* the aqueous equilibrium [Zr(OH)4(H2O)2] + C2H5NO2 ⇌ [Zr(C2H4NO2)(OH)3(H2O)] + 2 H2O, ligand, in any protonation state: acetohydroxamate: r2SCAN-D4/SMD//B3LYP-D4 with no outer waters (remark: not checked against measurements, and ωB97M-V/SMD's mean absolute error on binding constants is 8.1 log units) log K value for the reaction at 25 °C 9.6
* the aqueous equilibrium [Ti(OH)4(H2O)2] + C2H2O4 ⇌ [Ti(C2O4)(OH)2(H2O)2] + 2 H2O, ligand, in any protonation state: oxalate: ωB97M-V/SMD//B3LYP-D4 with 12 explicit outer waters (remark: not checked against measurements, and ωB97M-V/SMD's mean absolute error on binding constants is 1.8 log units) log K value for the reaction at 25 °C 12.3, standard molar Gibbs energy of reaction at 25 °C -70.4 kJ mol⁻¹
* [Si(OH)₄](aq) + C₂H₄O₂(aq) = [Si(C₂H₃O₂)(OH)₃](aq) + H₂O, ligand, in any protonation state: acetate: ωB97M-V/SMD//B3LYP-D4 with 12 explicit outer waters plus a DLPNO-CCSD(T) correction found without them (remark: not checked against measurements, and ωB97M-V/SMD's mean absolute error on binding constants is 1.8 log units) log K value for the reaction at 25 °C -2.8
* the aqueous equilibrium [WOF6]²⁻ + HF ⇌ [WF7(OH)]²⁻: r2SCAN-D4/SMD//B3LYP-D4 with 12 explicit outer waters (remark: not checked against measurements, and ωB97M-V/SMD's mean absolute error on binding constants is 1.8 log units) log K value for the reaction at 25 °C -13.1
* [TeO(OH)₂(H₂O)₂](aq) + HF(aq) = [TeF(OH)₃(H₂O)](aq) + H₂O: PBE0-D3(BJ)/SMD//B3LYP-D4 with 12 explicit outer waters (remark: not checked against measurements, and ωB97M-V/SMD's mean absolute error on binding constants is 1.8 log units) log K value for the reaction at 25 °C 0.8
* [SnF₂(OH)₄]2- + HF = [SnF₃(OH)₃]2- + H₂O (aqueous): DLPNO-CCSD(T)/CBS//B3LYP-D4 plus ωB97M-V/SMD solvation with no outer waters (remark: not checked against measurements, and ωB97M-V/SMD's mean absolute error on binding constants is 8.1 log units) log K value for the reaction at 25 °C 9.8
* [TaF₂(OH)₃(H₂O)](aq) + HF(aq) = [TaF₃(OH)₂(H₂O)](aq) + H₂O: r2SCAN-D4/SMD//B3LYP-D4 with no outer waters (remark: not checked against measurements, and ωB97M-V/SMD's mean absolute error on binding constants is 8.1 log units) log K value for the reaction at 25 °C 6.5
* the aqueous equilibrium [Zr(OH)4(H2O)2] + NO3⁻ + H⁺ ⇌ [Zr(NO3)(OH)3(H2O)2] + H2O, ligand, in any protonation state: nitrate: DLPNO-CCSD(T)/CBS//B3LYP-D4 plus ωB97M-V/SMD solvation with no outer waters and a literature proton hydration energy (remark: not checked against measurements, and ωB97M-V/SMD's mean absolute error on binding constants is 8.1 log units) log K value for the reaction at 25 °C 6.0